DFT results

Crystal	Space group	Functional	Result
BaMg2Ag	Cmcm, no. 63	r²SCAN	closest Mg–Ag contact distance 2.92 angstrom; closest Ba–Ag contact distance 3.29 angstrom
EuCu	Pm-3m, no. 221	r²SCAN	closest Eu–Cu contact distance 3.12 angstrom
ZnMnCrS4	Imma, no. 74	r²SCAN	closest Zn–S contact distance 2.33 angstrom; closest Cr–S contact distance 2.41 angstrom; closest Mn–S contact distance 2.43 angstrom
MgVTeO6	P-31c, no. 163	r²SCAN	closest Te–O contact distance 1.93 angstrom; closest V–O contact distance 1.93 angstrom; closest Mg–O contact distance 2.16 angstrom
Au3Sb2Te2	P-1, no. 2	r²SCAN+rVV10	closest Au–Sb contact distance 2.68 angstrom; closest Au–Te contact distance 2.73 angstrom
MgCo2Al3	P4/mmm	r²SCAN	closest Co–Al contact distance 2.43 angstrom; dNN(Mg–Mg) 2.89 angstrom
NaCuZrSe2S	C2/m, no. 12	r²SCAN	closest Cu–S contact distance 2.27 angstrom; closest Cu–Se contact distance 2.39 angstrom; closest Zr–S contact distance 2.60 angstrom; closest Zr–Se contact distance 2.70 angstrom; closest Na–S contact distance 3.01 angstrom
GdVO2(SeO3)2	P2_1/m, no. 11	r²SCAN	closest V–O contact distance 1.62 angstrom; closest Se–O contact distance 1.67 angstrom; closest Gd–O contact distance 2.29 angstrom
Hf2Fe2CoRhAl2	P-4m2	r²SCAN	closest Hf–Co contact distance 2.59 angstrom; closest Hf–Fe contact distance 2.59 angstrom; closest Fe–Al contact distance 2.61 angstrom; closest Rh–Al contact distance 2.62 angstrom
AgVP2O7	P21/c	r²SCAN+U	closest P–O contact distance 1.49 angstrom; closest V–O contact distance 1.96 angstrom; closest Ag–O contact distance 2.36 angstrom
YCo3H2	R-3m, no. 166	r²SCAN	closest Co–H contact distance 1.67 angstrom; dNN(Co–Co) 2.33 angstrom; closest Y–H contact distance 2.41 angstrom; closest Y–Co contact distance 2.85 angstrom
Cs2Nb3O5Cl7	C2/c, no. 15	r²SCAN+rVV10	closest Nb–O contact distance 1.79 angstrom; closest Nb–Cl contact distance 2.40 angstrom; closest Cs–Cl contact distance 3.34 angstrom